* tetragonal CoAlGe [P4/nmm], (100) surface, 7.8 Å thick layer: SOGGA (remark: doubtful: it includes the strain energy of another functional's geometry) surface energy 1.7 J/m²